Simulation summary

Q: What does MACE-MPA-0+D3(BJ) (machine-learned potential) give for Sb substituting for Zn (Sb_Zn) (site 4 of 5) in trigonal MgHg2Zn5S8 [No. 156] (1 out of 15)?
A: The substitution energy E_sub is 2.28 eV.

Q: What does r2SCAN+SOC give for Br substituting for Se in Hg2SeTe [P-4m2] (1 in 8) (remark: doubtful: it includes the strain energy of another functional's geometry)?
A: The substitution energy E_sub is -0.08 eV.

Q: What does HSE06 give for La substituting for Mg in MgCd3Zn2O6 [R3] (1 in 4)?
A: The substitution energy E_sub is -1.83 eV.

Task: estimate the MACE-MPA-0 (machine-learned potential) result for Sb substituting for Te (Sb_Te) (4-fold site) in monoclinic CsAlTe2 [No. 5] (1 out of 16) (remark: doubtful: it relaxed to a cell whose proportions differ from the given one's by over 8%).
Answer: substitution energy E_sub 1.14 eV

Q: What does LDA give for As substituting for Sb (As_Sb) (site 2 of 3) in tetragonal In5AlSb6 [No. 115] (1 out of 24) (remark: doubtful: it includes the strain energy of another functional's geometry)?
A: The substitution energy E_sub is -0.25 eV.

Task: estimate the r2SCAN result for As substituting for P (As_P) (6-fold site) in monoclinic Ca3Al2P4 [No. 15] (1 out of 16).
Answer: substitution energy E_sub 0.21 eV

Q: What does PBEsol give for Cu substituting for Co (Cu_Co) in tetragonal CoGaGe [No. 129] (1 out of 8)?
A: The substitution energy E_sub is 0.85 eV.

Q: What does HSE06 give for Sb substituting for Li (Sb_Li) in layered lithium niobite (1 out of 8)?
A: The substitution energy E_sub is 8.46 eV.

Task: estimate the r2SCAN result for Ir substituting for Ni in Ni3C [R-3c] (1 in 24).
Answer: substitution energy E_sub 0.52 eV

Q: What does r2SCAN+SOC give for Ag substituting for Al (Ag_Al) (next to 3 C) in rhombohedral Al8C3N4 [No. 166] (1 out of 24) (remark: doubtful: it includes the strain energy of another functional's geometry)?
A: The substitution energy E_sub is 5.75 eV.

Q: What does HSE06 give for P substituting for N (site 2 of 7) in YSc5AlN7 [Cm] (1 in 14) (remark: doubtful: it includes the strain energy of another functional's geometry)?
A: The substitution energy E_sub is 2.06 eV.

Task: estimate the PBEsol result for Si substituting for Hf in cotunnite HfO2 [Pnma] (1 in 16).
Answer: substitution energy E_sub 3.76 eV